Within DD-RSH-CAM, Ge on Al's site in zinc-blende AlAs in F-43m (remark: a lower state may be missing; a charge may not be stable; this method missed its lab check) is found to have a (−/0) CTL above the VBM of 2.21 eV and a (−/0) CTL below the CBM of 0.03 eV. Within transition-state theory on rev-vdW-DF2//r2SCAN+rVV10, the reaction PH3(g) → PH2* + H* (dissociative adsorption) at the two atoms of one dimer (bare Si and bare Si) on (2×1) structure of the clean Si$_{0.5}$Ge$_{0.5}$(001) surface (2.46 nm² cell) (remark: r2SCAN+rVV10 missed its lab check on barriers; one random arrangement of the alloy) is found to have a log10 k (s⁻¹) for barrier crossing from the adsorbed state, 800 °C of 8.9 and a log10 k (s⁻¹) for barrier crossing from the adsorbed state, 1000 °C of 9.5. Mg-doped wurtzite GaN with 18.8% cation substitution and compensating N vacancies on 6.25% of N sites (stress-free, one quasi-random Ga39Mg9N45 cell, single domain) was studied in DFT-HSE06 (remark: the same calculation in r2SCAN+rVV10 missed its lab check), where its d$_{33}$ equals 4.2 pm/V, its d$_{31}$ equals -2.0 pm/V, its d$_{15}$ equals -3.9 pm/V and its d$_{33,f}$ with in-plane substrate clamping, along c equals 3.03 pm/V. the polar Pca2₁ phase of ZrO$_2$ with 6.25 cat.% Al and compensating vacancies on 1.56% of O sites ((111) film at 0% biaxial strain, one quasi-random Zr30Al2O63 cell, lowest unconstrained path found for polarization reversal in 32 formula units) was studied in DFT-PBEsol (remark: not checked against measurements), where its polarization reversal barrier equals 23.9 meV per formula unit. Within PBE0-D3(BJ)//ωB97X-D3(BJ), the gas-phase ion-pair formation e⁻ + Se(NH2)(NEtMe) → Se(NH2)⁻ + NEtMe⁺ (rearranged) + e⁻ (remark: not checked against measurements) is found to have a 0 K thermochemical threshold energy of 5.85 eV. The etch step CHF3(g) → CHF2 (on 2 Co) + F (on 3 Co) (CHF3 breaking its C-F bond) on uncovered Co(0001) surface (0.84 nm² cell) was studied in r2SCAN+rVV10, where its q$_{TS}$(Co) of the reacting atom (Bader) equals 0.13 e, its q$_{TS}$(C) of the reacting atom (Bader) equals 1.53 e and its q$_{TS}$(F) of the reacting atom (Bader) equals -0.69 e. SiF$_3$N(CH$_3$)$_2$(a) → SiF$_2$N(CH$_3$)$_2$(a) + F(a) on the Si-terminated (111) face of TiSi$_2$, Strukturbericht C54 was studied in harmonic transition-state theory on rev-vdW-DF2 (remark: this method missed its lab check on barriers; the saddle is mainly another motion than the bond's breaking), where its base-10 logarithm of the forward reaction rate constant in s⁻¹ at 200 °C equals 3.4, its base-10 logarithm of the forward reaction rate constant in s⁻¹ at 300 °C equals 4.8, its base-10 logarithm of the forward reaction rate constant in s⁻¹ at 400 °C equals 5.7, its common logarithm of the rate constant of the back reaction in s⁻¹ per site, at 300 °C and unit coverages equals 2.4 and its log10 of the reaction probability per gas-surface collision at 300 °C equals -8.1. Within r2SCAN+rVV10, Ta(110) with a top layer of composition Ta0.75Ag0.25 (remark: the added element's arrangement is assumed) is found to have an electron work function of 4.5 eV. O on N's site in a stack of monoclinic HfO2(010) between TiN(001) electrodes with 7.5 more O per nm² (4.4 Å inside the electrode from interface 1, at a site bonded to 6 Ti, 9.4×10¹³ per cm²) was studied in LAK (remark: one site in one model; not checked against measurements), where its formation energy at the Fermi energy of the electrode, using O$_2$ and N$_2$ molecules as chemical potential references equals -2.15 eV. Within DFT-HSE06, a vacant silicon site (VSi) in β-N$_4$Si$_3$ (in its lowest form at each charge) (remark: the supercell may bias an open shell's anisotropy; not checked against measurements) is found to have a change in formation energy per unit tensile biaxial strain in the (001) plane for charge state -1 with the Fermi level at the valence band maximum of 85 meV/%, a rate of change of the formation energy with uniaxial-stress tensile strain along [100], q = -1, Fermi energy at the valence band edge, lowest value over orientations of -54 meV/% and an upper limit over orientations of the formation energy vs. tensile strain slope, uniaxial stress along [100], charge -1, Fermi energy at the valence band edge of 108 meV/%. dissociative electron ionisation of an isolated CH$_2$ClBr molecule into CHClBr⁺, atomic hydrogen and 2 outgoing electrons was studied in B2GP-PLYP-D3(BJ)//ωB97X-D3(BJ) (remark: this method's mean absolute error is over its lab check's limit), where its 0 K thermochemical threshold energy equals 12.13 eV. Within DFT-r2SCAN, sigma-5 (310)[001] symmetric tilt grain boundary in fcc Rh with O impurity (one solute atom per 0.91 nm²) (remark: this method missed its lab check) is found to have a lowest segregation energy, referenced to an interstitial site in bulk Rh (negative values favour segregation) of -1.35 eV. Within HISS, V_N near the interfaces of SiO$_2$ on polar-terminated GaN (1.3 Å into the GaN from interface 1, the Ga face, (0001), of GaN against SiO2, at a site bonded to 4 Ga, Fermi level at the VBM of GaN, against N2 molecules) (remark: one site in one model; the defect moves or rebonds away from this site; includes a wider rearrangement of the stack; not converged with the cell's size; not checked against measurements) is found to have an E^f (q = +3) of -4.47 eV and an E^f (q = +2) of -2.04 eV. Within HISS, an As dangling bond (backed by one Al, one Ga and one In) with added F near the interface of Al2O3 on As-terminated In0.5Ga0.5As(001) (0.8 Å into the In0.5Ga0.5As from interface 2, the lower As-terminated (001) face of In0.5Ga0.5As against Al2O3) (remark: one site in one model; the defect moves or rebonds away from this site; the site was built around H, so may be tight; a lower structure may be missing; the passivant doesn't stay bonded at the defect; not checked against measurements) is found to have a binding energy of F in the p-type limit (E$_F$ at the In$_{0.5}$Ga$_{0.5}$As VBM, free-atom reference, positive if bound) of 3.50 eV and an E$_b$ vs. free F atom (E$_F$ = E$_v$ + E$_g$/2 in In$_{0.5}$Ga$_{0.5}$As, > 0 if bound) of 4.34 eV. Within r2SCAN+rVV10 with HSE06 band edges, Br on S's site in 2H-WS2 in P63/mmc (remark: such peaks were too low in GaN; this method missed its lab check on levels) is found to have a vertical emission energy for radiative hole capture by the 0 state of 0.97 eV. an isolated neutral K–Mn atom pair (lowest electronic state found) was studied in scalar-relativistic r2SCAN, where its ΔE from the lowest to the next-lowest electronic configuration found at R = 1.5 Å equals 0.20 eV, its ΔE from the lowest to the next-lowest electronic configuration found at R = 1.6 Å equals 0.13 eV, its ΔE from the lowest to the next-lowest electronic configuration found at R = 1.8 Å equals 0.44 eV, its ΔE from the lowest to the next-lowest electronic configuration found at R = 2 Å equals 0.55 eV, its ΔE from the lowest to the next-lowest electronic configuration found at R = 2.2 Å equals 0.46 eV and its ΔE from the lowest to the next-lowest electronic configuration found at R = 2.4 Å equals 0.37 eV.